crystal & space group & method & remark & result \\
\hline
cubic Cd6SnO8 & Fm-3m & DFT (r2SCAN) & - & E_f -1.38 eV per atom \\
RbBa2Bi2O7 & I4mm & r²SCAN, from the Fermi surface & - & mean intraband plasma frequency 2.51 eV \\
(1 0 3) tetragonal CuZnAuSiTe4 surface & I-4 & r²SCAN+rVV10 & - & surface energy γ 0.42 J m⁻² \\
orthorhombic ZnAlON & Pmc2_1 & HSE06+D3 & - & computed minimum direct band gap 3.99 eV; volumetric mass density 4.71 g cm⁻³; decomposition energy (negative if stable) 21 meV per atom \\
TiSn2O4 & P42/mbc & the Wannier-Mott model (on r²SCAN's masses and permittivity) & by the Wannier-Mott model & computed electron–hole binding energy counted in the optical gap E_opt 0.19 eV \\
monoclinic SrTa6O16 & Cm & r²SCANh, of the electrons alone, at long wavelengths & - & refractive index anisotropy (Δn) 0.222; refraction index 2.149 \\
cubic Mg3NiO4 & Pm-3m & Boltzmann equation in r²SCAN+U & - & proportion of κ_lat due to intermode phonon tunnelling at 600 K (Boltzmann transport, r²SCAN+U) 4.90 %; r2SCAN+U BTE mode-averaged phonon linewidth normalized by frequency at 600 K 2.31 % \\
Bi2Te3-type indium sesquitelluride & - & r²SCAN+rVV10 & - & net magnetic moment μ 0.00 μB/atom \\
trigonal Pr4Ge2I3 & P-3m1 & rev-vdW-DF2 & 4f moments left out & net magnetic moment μ 0.00 μB/atom \\
(1 1 0) tetragonal WOI2Br surface & P4_2/mnm & DFT (r2SCAN) & - & valence band maximum below the vacuum level 6.11 eV \\
monoclinic NaCaTiTaO6 & Pc & Boltzmann equation in the hybrid HSE06 & - & off-diagonal fraction κ_OD/κ_L at 300 K from phonon Boltzmann transport at the HSE06 level 30.62 %; ratio of maximum to minimum directional lattice thermal conductivity at 300 K from the Boltzmann transport equation with HSE06 1.07; smallest principal value of the HSE06 BTE lattice thermal conductivity tensor at 300 K 2.94 W/mK; mean frequency-normalised phonon linewidth at 300 K from HSE06 Boltzmann transport 3.55 %; average lattice thermal conductivity at 300 K (HSE06) 3.01 W/mK \\
tetragonal Ti4N5 & I4/m & DFT (r2SCAN) & - & net magnetic moment μ 0.00 μB/atom \\